DFT results

We ran DFT-PBE on La3CrAs5 (P63/mcm, #193) and found that its site magnetic moment (max.) is 2.33 Bohr magnetons, its net magnetization is 0.00 T, its absolute spin polarisation at the Fermi level is 0.0 % and its energy gain of the FM state over the most stable alternative spin configuration is -10 meV per magnetic atom.
When Mn6RhIrN (Pmmm) is calculated with DFT-r2SCAN (remark: the magnetic order is undecided), the site magnetic moment (max.) is 3.76 Bohr magnetons, the net magnetization is 0.00 T, the absolute spin polarisation at the Fermi level is 0.0 % and the energy gain of the FM state over the most stable alternative spin configuration is -322.2 meV per magnetic atom.